First-principles data

PBE0@PBE gives a sheet of WMoSe4 (on the lattice of WMoS4) a calculated lowest direct band-gap energy E_dir of 2.593 eV.
HSE06@PBE predicts that monoclinic caesium dihydrogen phosphate (P2_1/m, no. 11) (biaxially strained by +0.75% in the (001) plane) has a calculated lowest direct band-gap energy E_dir of 6.933 eV.